Calculated properties

formula, space group, system, functional, remark, result
Cl4 Cu1 Fe1, No. 65, -, PBE, doubtful: it includes the strain energy of another functional's geometry, heat of formation -0.63 eV atom⁻¹
Ga2 Ge1 Te4, -, free-standing 2D crystal, MACE-MPA-0 (machine-learned potential), without LO-TO splitting, ω_max(Γ) 184 1/cm
K2 O2 Zn1, No. 71, -, PBE, doubtful, orientationally averaged effective hole mass (harmonic average) 1.795 mₑ
PdNi3Ge2Si2, Pm, -, PW91, -, density of states N(E) averaged over approximately EF ± 0.2 eV 0.277 states/eV per atom